Within LDA, α-Ca (+3% strain along the [111] axis, no transverse cell relaxation) is found to have a DOS within ~0.2 eV of E_F of 1.200 states/eV per atom, an average electron speed at the Fermi level of 3.173 10⁵ m/s, an orientationally averaged unscreened plasma frequency of 3.287 eV, a ħω_p,ab of 3.172 eV, a bare c-axis plasma frequency ω_p,c of 3.507 eV and a (ρλ)_avg over directions of 13.34 10⁻¹⁶ Ω m².
Within r2SCAN+SOC, SnHg4Se4Te [I-4m2] is found to have a DOS within ~0.2 eV of E_F of 0.165 states/eV per atom.
Within PBEsol, MgAg₂SnSe₄ [P-42m] (uniaxial strain ε = +3% along [001]) is found to have a DOS within ~0.2 eV of E_F of 0.109 states/eV per atom, a ΔE vs. the undeformed cell of 1.842 meV per atom and a longitudinal stress in uniaxial tension (+) or compression (−) of 0.767 GPa.
Within r²SCAN, Sc₄Co [I4/m] is found to have a DOS within ~0.2 eV of E_F of 1.097 states/eV per atom.
Within r²SCAN, MgRh₂NiC [P4/mmm] is found to have a DOS within ~0.2 eV of E_F of 0.249 states/eV per atom.
CaPt₆B₂ [P6/mmm] was studied in MS2, where its DOS within ~0.2 eV of E_F equals 0.292 states/eV per atom.
RhCuAl₂ [P6₃mc] was studied in TM, where its DOS within ~0.2 eV of E_F equals 0.386 states/eV per atom.
Zr2V2W3 [R-3m] was studied in r2SCAN+D3(BJ), where its DOS within ~0.2 eV of E_F equals 1.075 states/eV per atom.
WRuNi₂ [P4/mmm] was studied in PBEsol, where its DOS within ~0.2 eV of E_F equals 0.698 states/eV per atom, its average electron speed at the Fermi level equals 2.825 10⁵ m/s, its G_VRH equals 139.1 GPa, its isotropic Young's modulus in the Voigt–Reuss–Hill (VRH) scheme equals 360.2 GPa, its elastic stiffness coefficient c11 equals 433.4 GPa and its elastic stiffness coefficient c12 equals 264.0 GPa.
Within LDA, ZrTiC [Pmmn] is found to have a DOS within ~0.2 eV of E_F of 0.710 states/eV per atom.
Within optB88-vdW, TiCu₃S₄ [I-42m] is found to have a DOS within ~0.2 eV of E_F of 0.916 states/eV per atom.
FeRh₂In [Fm-3m] was studied in LDA, where its DOS within ~0.2 eV of E_F equals 1.209 states/eV per atom, its average electron speed at the Fermi level equals 1.727 10⁵ m/s, its spin polarisation near the Fermi level equals -85.96 % and its largest single-site spin moment (m_max) equals 3.055 Bohr magnetons.
Within LDA, TaIrNi [P63/mmc] is found to have a DOS within ~0.2 eV of E_F of 0.263 states/eV per atom.
Within HSE06, SrPtAl [P-62m] (in the unit cell of CaPtAl) is found to have a DOS within ~0.2 eV of E_F of 0.382 states/eV per atom.
Ti₂SiC [P4/mmm] (uniaxial strain ε = -0.5% along [100]) was studied in r²SCAN, where its DOS within ~0.2 eV of E_F equals 0.159 states/eV per atom, its average electron speed at the Fermi level equals 4.025 10⁵ m/s, its ΔE vs. the undeformed cell equals 0.260 meV per atom and its longitudinal stress in uniaxial tension (+) or compression (−) equals -1.216 GPa.
Within r²SCAN, Ta3NbN4 [P-6m2] is found to have a DOS within ~0.2 eV of E_F of 0.032 states/eV per atom.
Within LDA, VCo₃Al₂ [P4/mmm] (uniaxial strain ε = -1.2% along [001]) is found to have a DOS within ~0.2 eV of E_F of 1.127 states/eV per atom, a spin polarisation near the Fermi level of 25.33 % and a largest single-site spin moment (m_max) of 0.406 Bohr magnetons.
MgZr₃N [Pmmm] (-2.4% biaxial strain parallel to (100)) was studied in r²SCAN, where its DOS within ~0.2 eV of E_F equals 0.482 states/eV per atom, its ΔE vs. the undeformed cell equals 17.86 meV per atom and its average in-plane normal stress (+ tensile, − compressive) equals -6.508 GPa.
Within AM05, MnCo₅Ni₂ [I4/mmm] is found to have a DOS within ~0.2 eV of E_F of 1.192 states/eV per atom, a spin polarisation near the Fermi level of -41.66 % and a largest single-site spin moment (m_max) of 2.861 Bohr magnetons.
Ba₂CuZnGe₂ [P-6m2] was studied in optB88-vdW, where its DOS within ~0.2 eV of E_F equals 0.530 states/eV per atom.
Ti₄AuAsO₂ [P-6m2] was studied in r2SCAN+rVV10, where its DOS within ~0.2 eV of E_F equals 0.439 states/eV per atom.
Ti₅Al₂ [C2/m] (under an applied pressure of 6 GPa) was studied in PBEsol, where its DOS within ~0.2 eV of E_F equals 1.004 states/eV per atom.
Y3GaSe2 [Immm] (+1% biaxial strain in the (001) plane) was studied in optB88-vdW, where its DOS within ~0.2 eV of E_F equals 0.254 states/eV per atom.
V3Ru [Fm-3m] was studied in LAK, where its DOS within ~0.2 eV of E_F equals 0.603 states/eV per atom and its average electron speed at the Fermi level equals 4.410 10⁵ m/s.